First-principles data

We ran r2SCAN+SOC on the neutral Ag self-interstitial in Ca4MgAg [No. 123] (24-atom cell, chemical potentials of the pure elements) (remark: doubtful: it includes the strain energy of another functional's geometry) and found that its defect formation energy is 0.1 eV. We ran r2SCAN meta-GGA on ordered YHf0.5Ti1.5Rh3 [No. 107] and found that its density of states within about 0.4 eV of the Fermi level is 0.711 states/eV per atom and its energy of mixing from YHf2Rh3 and YTi2Rh3 in the P4/mmm structure is 9.128 meV/atom. When the (100) facet of BaZnGe3 [No. 107] (4.7 Å thick layer) is calculated with r2SCAN meta-GGA, the work function is 3.7 eV. We ran LAK on Be substituting for Bi in Bi2O2Se [I4/mmm] (1 in 10) (remark: doubtful) and found that its net spin moment of the cell is 0.000 μB and its largest spin moment on one atom is 0.000 μB. We ran vdW-DF-cx on ordered CoGe0.625Si0.375 [No. 146] and found that its density of states within about 0.4 eV of the Fermi level is 0.549 states/eV per atom. When the (110) surface of TiNb [I4/mmm] (14.7 Å film) is calculated with HISS, the work function is 3.3 eV. When the (100) facet of V2TaNb2C5 [No. 12] (13.3 Å thick layer) is calculated with r2SCAN meta-GGA, the work function is 4.1 eV. When Mn replacing Cu in CuSbTe [No. 62] (1 of 8 replaced) is calculated with DFT (PBEsol) (remark: doubtful: it includes the strain energy of another functional's geometry), the substitution energy is 0.7 eV.